Compound & Symmetry & Case & lab value & Method & Result \\
\hline
tetragonal Li$_{2}$ZnS$_{2}$ & P$\bar{4}$m2 & - & - & r²SCAN+rVV10 & cell volume per atom 17.5 Å³ per atom \\
IrSbS & Pca21 & - & - & vdW-DF3-opt2 & total magnetic moment per atom 0.00 Bohr magnetons per atom \\
tetragonal Na$_{7}$Fe$_{3}$O$_{4}$S$_{4}$ & P$\bar{4}$ & - & - & r2SCAN meta-GGA & ΔH$_{f}$ -1.40 eV per atom \\
tetragonal Mn$_{2}$ZnGe & P4/mmm & - & - & r2SCAN meta-GGA & total magnetic moment per atom 0.00 Bohr magnetons per atom \\
chalcopyrite CdSiAs2 & I-42d & start: HSE06 & band gap 1.55 eV (chalcopyrite, 298 K, direct) & GW (G0W0 from HSE06) & calculated E$_{g}$ 1.77 eV \\
tetragonal LiPdTe & P4/nmm & - & - & r²SCAN+rVV10 & total magnetic moment per atom 0.00 Bohr magnetons per atom \\
monoclinic rhodium vanadate (RhVO$_{4}$) & P2$_{1}$ & - & - & HSE06 hybrid DFT & calculated smallest direct gap 1.55 eV \\
rock salt tin selenide & - & - & SnSe (Pnma): formation enthalpy -86.4 kJ/mol & vdW-DF-cx & ΔH$_{f}$ -0.45 eV per atom \\
Mg2Zr5O12 & P1 & - & - & r2SCAN meta-GGA & ΔH$_{f}$ -3.55 eV per atom \\
γ-Fe$_{2}$WO$_{6}$ & - & - & - & r²SCAN+U+rVV10 & crystallographic density D$_{x}$ 6.88 g/cc; E$_{hull}$ (compound itself excluded from the hull) 0 meV atom⁻¹ \\
orthorhombic indium vanadate & - & - & - & DFT (PBEsol) & ΔH$_{f}$ -2.09 eV per atom \\
tetragonal Rb$_{2}$OsO$_{2}$Br$_{4}$ & I4/mmm & - & - & HSE06 hybrid DFT & calculated E$_{g}$ 2.88 eV \\